1. RbTeSe (C2): r²SCAN+rVV10 formation energy -0.75 eV per atom
2. PtCu₄ (I4/m): DFT (r2SCAN) formation energy -0.11 eV per atom
3. Ba₂Pd₇Al₁₂ (P6̄): DFT (r2SCAN) formation energy -0.69 eV per atom
4. PdTiF₆ (R3̄): DFT (r2SCAN) formation energy -2.83 eV per atom
5. Sc₁₂RhIn₃ (P4/mmm): DFT (r2SCAN) formation energy -0.35 eV per atom
6. SrAg(CO₃)₂ (C2/c): DFT (r2SCAN) formation energy -1.62 eV per atom
7. ordered W₀.₂₅Mo₀.₇₅ (P2/m): DFT (r2SCAN) formation energy 0.00 eV per atom
8. LaCu₄P₂ (R3̄m): DFT (r2SCAN) formation energy -0.58 eV per atom
9. Ra₄SnI₄ (C2/m): r²SCAN+rVV10 formation energy -1.57 eV per atom
10. Y₃Mg₃AgAl₂ (P6̄2m): DFT (r2SCAN) formation energy -0.37 eV per atom
11. RhAuZn₂ (P4/mmm): DFT (r2SCAN) formation energy -0.38 eV per atom
12. Cs4HI2Br (P2/m): r²SCAN+rVV10 formation energy -1.43 eV per atom
13. Sr₆CrRu₂O₁₂ (C2/m): r²SCAN+U formation energy -2.59 eV per atom
14. C₉H₉N₃O₆ (P1̄): r²SCAN+rVV10 formation energy -0.30 eV per atom
15. CaPb4Se5 (I4/mmm): r²SCAN+rVV10 formation energy -0.99 eV per atom
16. SrNpO₄ (C2/m): DFT (r2SCAN) formation energy -3.21 eV per atom
17. Ca2Zn4Ga3Sn (P-4m2): DFT (r2SCAN) formation energy -0.37 eV per atom
18. NdTbCu₂O₂Te₂ (P4mm): DFT (r2SCAN) formation energy -2.01 eV per atom
19. Co₃NiSi₄ (R3): DFT (r2SCAN) formation energy -0.47 eV per atom
20. MnSeO4 (Pmn21): r²SCAN+U formation energy -1.28 eV per atom
21. CsSiTe₃ (Cc): r²SCAN+rVV10 formation energy -0.58 eV per atom
22. Na4DyEr3Se8 (R-3m): r²SCAN+rVV10 formation energy -1.99 eV per atom
23. Cs2K3OsO6 (C2/m): DFT (r2SCAN) formation energy -1.49 eV per atom
24. Ca2Au3Zn (Cm): DFT (r2SCAN) formation energy -0.73 eV per atom
25. MgO (P63mc): DFT (r2SCAN) formation energy -2.84 eV per atom [expt.: MgO (Fm-3m): formation enthalpy = -602 kJ/mol (298 K)]
26. Ba(O₂)₃ (Pbca): DFT (r2SCAN) formation energy -0.83 eV per atom
27. NaMgRhF₆ (P3̄1c): DFT (r2SCAN) formation energy -2.77 eV per atom
28. Ac2H4Se (R-3m): DFT (r2SCAN) formation energy -1.16 eV per atom
29. Nb₂Cu₃Zn (P6₃/mmc): DFT (r2SCAN) formation energy -0.01 eV per atom
30. ZnSb (Imm2): r²SCAN+rVV10 formation energy -0.02 eV per atom [expt.: ZnSb (Pbca): formation enthalpy = -4.552 kcal/mol (298 K)]
31. Ca₂AsN₃ (Cmce): DFT (r2SCAN) formation energy -0.81 eV per atom
32. La₂PtTe (P6₃/mmc): r²SCAN+rVV10 formation energy -1.50 eV per atom